Crystal  Symmetry  System  Method  Result
Mg7Pb  P-6m2  -  OFR2  density of states within about 0.2 eV of the Fermi level 0.437 states/eV per atom
BiCsS2  #160  at the lattice parameters of CsBiSe2  DFT (PBEsol)  elastic constant C33 49.55 GPa; elastic constant C44 10.05 GPa; Poisson's ratio (Hill average) 0.229; longitudinal speed of sound in a polycrystal 2.887 km/s; transverse speed of sound in a polycrystal 1.713 km/s; elastic Debye temperature 175.9 K